Simulation summary

compound  space group  system  theory  remark  total spin magnetic moment of the cell [μ_B]  maximum site-projected spin moment [μ_B]
CuHgF5  C2/m, #12  Cd-for-Cu substitution, 1 out of 4  optPBE-vdW  -  1.041  0.445
V2WMoTe8  P3m1  Cr substituting for Mo, 1 in 4  DFT-r2SCAN  doubtful  8  2.491